Relaxed structures from a DFT study of one Re atom on free-standing monolayer 1T-ZrS2 with one S vacancy in the upper face

They can include metastable forms and reference structures, such as a clean host or a free molecule. Learned potentials proposed many of the starting structures, and made any amorphous part.

A slab (ReS31Zr16, net moment 3 μB), relaxed in r2SCAN+rVV10:
48
Lattice="14.7135 0 0 -7.3568 12.7423 0 0 0 17" pbc="T T F"
S 0.243 2.441 6.72
S 5.37 11.304 6.707
S -6.074 12.004 6.92
S 3.775 2.201 6.966
S 7.342 8.374 6.967
S -3.704 8.527 7.021
S 0.009 8.492 6.984
S -1.879 11.69 7.02
S -1.888 5.256 7.073
S 1.874 5.309 7.099
S 5.59 5.269 7.112
S 3.699 8.469 7.097
S 1.863 11.755 7.07
S 7.472 2.107 7.153
S 9.271 5.221 7.153
Re 13.825 0.507 7.486
S 11.614 1.788 7.555
Zr 1.887 1.246 8.288
Zr 7.223 10.489 8.289
Zr -1.804 7.399 8.41
Zr 0.05 10.608 8.408
Zr 5.516 1.064 8.498
Zr 0.005 4.162 8.511
Zr 3.722 4.285 8.524
Zr 1.847 7.434 8.484
Zr 5.508 7.381 8.522
Zr 9.195 7.436 8.498
Zr -3.587 10.568 8.52
Zr 3.763 10.67 8.503
Zr 9.19 0.991 8.643
Zr 7.397 4.227 8.615
Zr 11.098 4.291 8.645
Zr 12.773 1.118 9.654
S 3.552 0.034 9.804
S 9.106 9.651 9.805
S -0.022 6.433 9.885
S -1.863 9.574 9.899
S 1.779 9.552 9.882
S 5.541 9.587 9.948
S 9.269 3.145 10.019
S 1.828 3.151 9.951
S 5.512 3.157 9.992
S -3.645 6.423 9.968
S 3.675 6.377 9.982
S 7.381 6.393 9.991
S -0.028 12.69 9.967
S -1.717 3.516 10.292
S 3.451 12.472 10.293

A slab (ReS31Zr16, net moment 3 μB), relaxed in r2SCAN+rVV10:
48
Lattice="14.7135 0 0 -7.3568 12.7423 0 0 0 17" pbc="T T F"
S 3.878 2.269 6.92
S 10.832 2.269 6.92
S -5.487 11.617 6.957
S 5.483 11.617 6.957
S 7.355 2.194 7.08
S -1.836 5.353 7.142
S 1.832 5.353 7.142
S 5.548 5.374 7.147
S 9.162 5.374 7.147
S -3.684 8.458 7.12
S -0.002 8.479 7.122
S 3.68 8.458 7.12
S 7.355 8.462 7.089
S -1.821 11.71 7.057
S 1.817 11.71 7.056
S -0.002 2.171 7.263
Zr 2.111 1.032 8.182
Zr 12.599 1.032 8.182
Zr 7.355 10.529 8.335
Zr 5.577 1.104 8.523
Zr 9.133 1.104 8.522
Zr 3.671 4.238 8.53
Zr 11.039 4.238 8.53
Zr -3.645 10.604 8.483
Zr -0.002 10.621 8.469
Zr 3.641 10.604 8.483
Zr -0.002 4.326 8.631
Zr 7.355 4.3 8.599
Zr -1.843 7.439 8.591
Zr 1.839 7.439 8.591
Zr 5.479 7.417 8.635
Zr 9.23 7.417 8.635
Re -0.002 1.754 9.654
S 3.66 0.024 9.876
S 11.05 0.024 9.876
S -5.571 9.688 9.925
S 5.568 9.688 9.924
S 7.355 0.015 9.962
S 1.944 3.107 9.966
S 12.765 3.107 9.966
S 5.518 3.188 9.996
S 9.192 3.187 9.995
S -3.669 6.402 10.05
S 3.666 6.402 10.05
S -1.842 9.618 9.965
S 1.838 9.618 9.965
S -0.002 6.423 10.08
S 7.355 6.404 10.063

A slab (ReS31Zr16, net moment 3 μB), relaxed in r2SCAN+rVV10:
48
Lattice="14.7135 0 0 -7.3568 12.7423 0 0 0 17" pbc="T T F"
S 0.206 2.385 6.675
S 5.399 11.367 6.667
S -5.496 11.67 6.838
S 3.754 2.188 6.932
S 7.343 8.4 6.931
S -3.675 8.448 6.989
S 0.007 8.494 7.014
S -1.795 11.706 6.99
S -1.905 5.239 7.11
S 1.845 5.301 7.09
S 5.584 5.273 7.109
S 3.69 8.5 7.09
S 1.869 11.779 7.111
S 7.463 2.123 7.168
S 9.252 5.221 7.166
Re 13.713 0.574 7.534
S 11.483 1.863 7.621
Zr 1.809 1.116 8.176
Zr 7.296 10.623 8.178
Zr -3.699 10.633 8.334
Zr 9.195 7.471 8.449
Zr 5.487 1.047 8.451
Zr -0.026 4.114 8.487
Zr 3.67 4.255 8.48
Zr -1.796 7.434 8.475
Zr 1.847 7.432 8.499
Zr 5.509 7.443 8.477
Zr 0.024 10.585 8.477
Zr 3.788 10.72 8.485
Zr 7.36 4.25 8.65
Zr 9.151 1.003 8.679
Zr 11.067 4.319 8.675
Zr 12.674 1.175 9.711
S 3.566 0.02 9.766
S 9.127 9.646 9.766
S 1.83 3.04 9.868
S 0.008 6.382 9.882
S 3.702 6.361 9.934
S -1.888 9.587 9.851
S 1.838 9.551 9.88
S 5.641 9.641 9.868
S 5.484 3.144 9.959
S 7.378 6.426 9.958
S -3.679 6.463 9.974
S -0.081 12.701 9.977
S 9.238 3.165 10.059
S -1.724 3.559 10.328
S 3.41 12.459 10.333
